Calculations on the (100) surface of USbS (P4/nmm) (6.0 Å film) with DFT (PBEsol) yield a net magnetic moment μ of 0.8 μB per atom. With mBEEF, we obtain for the (100) surface of Co2NiAl (I-4m2) (9.1 Å film) a mean density of states in a window of roughly ±0.2 eV centred on EF of 0.640 states/eV per atom, a spin polarization around the Fermi energy of -42.24 % and a largest single-site spin moment (m_max) of 1.824 μ_B. With r2SCAN meta-GGA, we obtain for Ir substituting for Sr in scheelite-type SrMoO4 (I41/a) (1 in 4) (remark: doubtful) a calculated width of the largest electronic gap close to EF of 1.109 eV. Calculations on Zr4TaN4 (I4/m) with DFT (PBEsol) yield an elastic constant C33 of 490.2 GPa, an elastic constant C44 of 113.5 GPa, a ν_VRH of 0.258, a longitudinal sound speed in the polycrystalline material of 7.069 km s⁻¹, an isotropic aggregate VS of 4.039 km s⁻¹ and a θD from the mean sound velocity of 573.0 K. Calculations on ThCd₂ (No. 191) with rev-vdW-DF2 (remark: doubtful: it includes the strain energy of another functional's geometry) yield a formation energy per atom of -0.2 eV/atom. Calculations on Cs₂AgAuCl₂Br₄ (No. 139) with r2SCAN meta-GGA yield a unit-cell parameter a of 7.664 Å and a cell parameter along the c axis of 11.28 Å. Calculations on a substitutional Bi impurity at the In site in In₃Te₄ (No. 215) (1 in every 12 substituted) with r2SCAN+D3(BJ) (remark: doubtful: it includes the strain energy of another functional's geometry) yield a substitutional energy of 0.8 eV. Calculations on a neutral Br interstitial in Sr2H2BrI (P4mm) (24-atom cell, from the pure elements) with DFT (PBEsol) yield a ΔEf of 0.5 eV. Calculations on Mn₅FeC₂ (No. 31) with DFT (PBEsol) yield an average distance d_avg from Fe to the 2 nearest atoms of 1.930 Å. With WC, we obtain for WMo2Cr (P4/mmm) a calculated bandgap of 0.0 eV. With rev-vdW-DF2, we obtain for the (010) BaCu₂Si surface (No. 59) (13.1-Å-thick slab) a surface formation energy of 1.0 J/m2. With DFT (PBEsol), we obtain for the (100) Mn₃Fe₄ surface (No. 107) (4.9-Å-thick slab) (remark: doubtful) an electron work function of 4.1 eV. Calculations on a substitutional Sb impurity at the Si site in Cu₂MnSiSe₄ (No. 121) (1 in every 4 substituted) with r2SCAN+rVV10 yield a net magnetic moment of the simulation cell (spin only) of 19.02 μ_B and a largest single-site spin moment (m_max) of 4.389 μ_B. Calculations on the (112̄0) Zr₄AuGaN₂ surface (No. 187) (8.1-Å-thick slab) with r2SCAN meta-GGA yield a mean nearest-neighbour (NN) spacing of 2.317 Å, a geometric slab thickness excluding atomic radii of 7.014 Å and a shortest interatomic distance of 2.086 Å. Calculations on the (111) surface of Ca8Rh (Fm-3m) (19.1 Å film) with r2SCAN meta-GGA (remark: doubtful) yield a mean density of states in a window of roughly ±0.2 eV centred on EF of 0.851 states/eV per atom. Calculations on Zr₄VCN₄ (No. 107) with r2SCAN meta-GGA yield a unit-cell parameter a of 3.238 Å, a cell parameter along the c axis of 22.61 Å, a density of 6.778 g/cm3, a mean nearest-neighbour (NN) spacing of 2.203 Å and a shortest interatomic distance of 2.097 Å. Calculations on a substitutional Pt impurity at the Ti site in L12 titanium trialuminide (1 in every 8 substituted) with r2SCAN+rVV10 yield a mean density of states in a window of roughly ±0.4 eV centred on EF of 0.441 states/eV per atom. Calculations on the (101̄0) Ni₂Zn₂Ge surface (No. 164) (10.2-Å-thick slab) with DFT-LDA (remark: doubtful: it includes the strain energy of another functional's geometry) yield a surface formation energy of 2.0 J/m2. With DFT-LDA, we obtain for a substitutional Ti impurity at the Ru site in CsCl-type ruthenium monoaluminide (1 in every 16 substituted) (remark: doubtful: it includes the strain energy of another functional's geometry) a substitutional energy of 0.0 eV. Calculations on InTe (Pnnm) with HSE06 hybrid DFT (remark: doubtful: it includes the strain energy of another functional's geometry) yield a formation energy per atom of -0.3 eV/atom. In experiments on InTe (I4/mcm), the formation enthalpy is -17.2 kcal/mol (298 K). Calculations on a substitutional Rh impurity at the Sn site in distrontium stannate (No. 64) (1 in every 4 substituted) with optPBE-vdW (remark: doubtful: it includes the strain energy of another functional's geometry) yield a substitutional energy of 3.0 eV. With PET-OMat-S (machine-learned potential), we obtain for S substituting for I in LiI (Fm-3m) (1 in 27) a substitutional energy of 0.3 eV. Calculations on a neutral Al vacancy in CrAlSe3 (Cmc21) (30-atom cell) with r2SCAN+rVV10 (remark: doubtful) yield a net magnetic moment of the simulation cell (spin only) of 15 μ_B and a largest single-site spin moment (m_max) of 3.045 μ_B. Calculations on the (101̄0) Nb₆FeAs₂ surface (No. 189) (18.3-Å-thick slab) with r2SCAN+rVV10 yield a surface formation energy of 2.1 J/m2. Calculations on Ir substituting for V in ScVO4 (C2/c) (1 in 4) with vdW-DF yield a net magnetic moment of the simulation cell (spin only) of 2 μ_B and a largest single-site spin moment (m_max) of 1.005 μ_B. With MS-B86bl, we obtain for a neutral Ag vacancy in Pd₂AgZn (No. 123) (32 atoms per supercell) a mean density of states in a window of roughly ±0.4 eV centred on EF of 0.274 states/eV per atom. With r2SCAN meta-GGA, we obtain for Ag₄TiTe₄ (No. 121) a unit-cell parameter a of 6.454 Å and a cell parameter along the c axis of 12.70 Å. Calculations on AuIn₂Sn₂Sb (No. 166) with HSE06 hybrid DFT (remark: doubtful: it includes the strain energy of another functional's geometry) yield a formation energy per atom of 0.0 eV/atom. With HSE03, we obtain for Sb substituting for Te (site 5 of 6) in MgCd4ZnTe6 (P3m1) (4.17% Sb) (remark: doubtful: a missing or small moment may come from starting with too little spin, or none) a net magnetic moment of the simulation cell (spin only) of 0.000 μ_B and a largest single-site spin moment (m_max) of 0.000 μ_B. Calculations on Sc2Al3Ge2 (C2/m) with HSE06 hybrid DFT yield a volume per atom of 18 Å3/atom. With HSE06 hybrid DFT, we obtain for a neutral Sc vacancy (14-fold site) in Sc₉Ga₃O₂ (No. 164) (28 atoms per supercell) a mean density of states in a window of roughly ±0.4 eV centred on EF of 0.668 states/eV per atom. With HSE06 hybrid DFT, we obtain for neutral antisite Ti on the Ta sublattice in Ba₃Ta₂TiO₉ (No. 164) (45-atom supercell, elemental reference states) (remark: doubtful: it includes the strain energy of another functional's geometry) a ΔEf of -1.6 eV.